{"compound": "CoNiAu2Sn4", "space_group": "C2/m", "system": "-4.5% biaxial strain in the (001) plane, other dimensions held", "method": "r2SCAN", "N(E) within ~0.2 eV of EF [states/eV per atom]": 0.398, "total energy per atom referenced to zero strain [meV/atom]": 73.04, "average in-plane stress (tensile positive) [GPa]": -15.08}
{"compound": "Au8S", "space_group": "F-43m", "system": "at 6 gigapascals", "method": "r2SCAN", "N(E) within ~0.2 eV of EF [states/eV per atom]": 0.107}
{"compound": "PtSi", "space_group": "F-43m", "system": "at 12 gigapascals", "method": "PBE", "N(E) within ~0.2 eV of EF [states/eV per atom]": 0.392, "mean carrier speed at the Fermi energy [10⁵ m/s]": 9.706, "enthalpy relative to the Pnma phase [meV/atom]": 580.1}
{"compound": "ScVAlC", "space_group": "P-6m2", "method": "PBEsol", "N(E) within ~0.2 eV of EF [states/eV per atom]": 0.511}
{"compound": "ReMoO6", "space_group": "P4mm", "method": "LDA", "N(E) within ~0.2 eV of EF [states/eV per atom]": 0.161}
{"compound": "Co2PdNi2", "space_group": "R-3m", "method": "PBE", "N(E) within ~0.2 eV of EF [states/eV per atom]": 1.210, "spin polarisation of the electronic states near the Fermi level [%]": -73.48, "highest spin magnetic moment among all atomic sites [μ_B]": 1.788}
{"compound": "NbWS3Te", "space_group": "P3m1", "method": "r2SCAN", "N(E) within ~0.2 eV of EF [states/eV per atom]": 0.453}
{"compound": "RhCo7", "space_group": "C2/m", "system": "[001] axis strained by +2%, remaining dimensions unchanged", "method": "PBEsol", "N(E) within ~0.2 eV of EF [states/eV per atom]": 1.238, "spin polarisation of the electronic states near the Fermi level [%]": -62.83, "highest spin magnetic moment among all atomic sites [μ_B]": 1.748, "total energy per atom referenced to zero strain [meV/atom]": 5.144, "uniaxial stress (tension positive) [GPa]": 7.712}
{"compound": "TiCoPtAl", "space_group": "P4mm", "system": "at the lattice parameters of TiRuPtAl", "method": "PBEsol", "N(E) within ~0.2 eV of EF [states/eV per atom]": 0.887, "mean carrier speed at the Fermi energy [10⁵ m/s]": 2.618, "spin polarisation of the electronic states near the Fermi level [%]": 2.84, "highest spin magnetic moment among all atomic sites [μ_B]": 0.697, "polarization-averaged intraband plasma energy [eV]": 3.820, "free-carrier plasma energy in the ab plane [eV]": 4.233}
{"compound": "RuNiGe4", "space_group": "R-3m", "system": "+2% uniaxial strain along [11-20]", "method": "PBEsol", "N(E) within ~0.2 eV of EF [states/eV per atom]": 0.494, "total energy per atom referenced to zero strain [meV/atom]": 1.061, "uniaxial stress (tension positive) [GPa]": 1.128}
{"compound": "IrGe", "space_group": "Pnma", "system": "-0.5% (001) biaxial strain", "method": "PBEsol", "N(E) within ~0.2 eV of EF [states/eV per atom]": 0.560, "total energy per atom referenced to zero strain [meV/atom]": 0.872, "average in-plane stress (tensile positive) [GPa]": -1.427}
{"compound": "ThCu2Si2", "space_group": "I4/mmm", "method": "LDA", "N(E) within ~0.2 eV of EF [states/eV per atom]": 0.290}
{"compound": "ZrTi2N3", "space_group": "Immm", "system": "-1% (001) biaxial strain", "method": "PBE", "N(E) within ~0.2 eV of EF [states/eV per atom]": 0.424, "total energy per atom referenced to zero strain [meV/atom]": 3.695, "average in-plane stress (tensile positive) [GPa]": -5.491}
{"compound": "orthorhombic NiGe", "system": "+0.75% (001) biaxial strain", "method": "PBE", "N(E) within ~0.2 eV of EF [states/eV per atom]": 0.295, "total energy per atom referenced to zero strain [meV/atom]": 1.039, "average in-plane stress (tensile positive) [GPa]": 1.734}
{"compound": "TaWTe4", "system": "two-dimensional (2D) nanosheet", "method": "revPBE", "N(E) within ~0.2 eV of EF [states/eV per atom]": 0.628}
{"compound": "Nb2C", "space_group": "P-3m1", "method": "PBE", "N(E) within ~0.2 eV of EF [states/eV per atom]": 0.454, "mean carrier speed at the Fermi energy [10⁵ m/s]": 2.976, "free-carrier plasma energy in the ab plane [eV]": 2.910, "direction-averaged ρλ [10⁻¹⁶ Ω m²]": 22.25, "(ρλ)_ab [10⁻¹⁶ Ω m²]": 22.83, "bulk resistivity × MFP, c direction [10⁻¹⁶ Ω m²]": 21.16}
{"compound": "ordered Sn1.5Si0.5C", "space_group": "P3m1", "system": "at the lattice parameters of Ge3SiC2", "method": "TPSS", "remark": "doubtful", "N(E) within ~0.2 eV of EF [states/eV per atom]": 0.258}
{"compound": "Ru3Ni2", "space_group": "P-3m1", "method": "LDA (VWN)", "N(E) within ~0.2 eV of EF [states/eV per atom]": 1.277}
{"compound": "Cu3PS4", "space_group": "Pm", "system": "(001) plane strained biaxially by +1.6%, remaining dimensions unchanged", "method": "PBEsol", "N(E) within ~0.2 eV of EF [states/eV per atom]": 0.403, "total energy per atom referenced to zero strain [meV/atom]": 5.032}
{"compound": "AgAl", "space_group": "Fd-3m", "method": "LDA", "N(E) within ~0.2 eV of EF [states/eV per atom]": 0.459, "mean carrier speed at the Fermi energy [10⁵ m/s]": 8.807}
{"compound": "MoRu5", "space_group": "Cm", "method": "LDA", "N(E) within ~0.2 eV of EF [states/eV per atom]": 0.824}
{"compound": "PbZrNAs", "space_group": "P3m1", "method": "rev-vdW-DF2", "N(E) within ~0.2 eV of EF [states/eV per atom]": 0.412, "mean carrier speed at the Fermi energy [10⁵ m/s]": 7.035}
{"compound": "PbSi2Ge3", "space_group": "I-4m2", "method": "PBEsol", "remark": "doubtful", "N(E) within ~0.2 eV of EF [states/eV per atom]": 0.089}
{"compound": "MoAg", "space_group": "Cmmm", "method": "r2SCAN", "N(E) within ~0.2 eV of EF [states/eV per atom]": 0.695}
{"compound": "Co5Pd3", "space_group": "C2/m", "system": "uniaxial strain ∥ [010]: -1.5%", "method": "PBEsol", "N(E) within ~0.2 eV of EF [states/eV per atom]": 1.022, "spin polarisation of the electronic states near the Fermi level [%]": -73.23, "highest spin magnetic moment among all atomic sites [μ_B]": 1.845, "total energy per atom referenced to zero strain [meV/atom]": 2.614, "uniaxial stress (tension positive) [GPa]": -4.575}
{"compound": "Hf2Zr3N5", "space_group": "C2/m", "system": "+2.4% biaxial strain in the (010) plane", "method": "PBEsol", "N(E) within ~0.2 eV of EF [states/eV per atom]": 0.323, "total energy per atom referenced to zero strain [meV/atom]": 20.29, "average in-plane stress (tensile positive) [GPa]": 11.49}
{"compound": "ordered In0.25Al0.75Sb", "space_group": "Pmm2", "system": "at the lattice parameters of GaAl3Sb4", "method": "PBEsol", "N(E) within ~0.2 eV of EF [states/eV per atom]": 0.603}
{"compound": "RuIr3Ni2", "space_group": "P3m1", "method": "PBE", "N(E) within ~0.2 eV of EF [states/eV per atom]": 1.278}
{"compound": "NbTaS2Se2", "space_group": "P3m1", "system": "+1.5% (0001) biaxial strain", "method": "PBE+D3(BJ)", "N(E) within ~0.2 eV of EF [states/eV per atom]": 0.851, "total energy per atom referenced to zero strain [meV/atom]": 5.487, "average in-plane stress (tensile positive) [GPa]": 3.097}
{"compound": "SnTiSSe3", "space_group": "P3m1", "system": "at the lattice parameters of SnGeSSe3", "method": "rev-vdW-DF2", "N(E) within ~0.2 eV of EF [states/eV per atom]": 0.116}
{"compound": "Cr2ZrCN2", "space_group": "I4mm", "method": "WC", "N(E) within ~0.2 eV of EF [states/eV per atom]": 0.590, "spin polarisation of the electronic states near the Fermi level [%]": 56.28, "highest spin magnetic moment among all atomic sites [μ_B]": 2.595}
{"compound": "InBSb2", "space_group": "P3m1", "method": "PBEsol", "N(E) within ~0.2 eV of EF [states/eV per atom]": 0.248, "mean carrier speed at the Fermi energy [10⁵ m/s]": 5.119}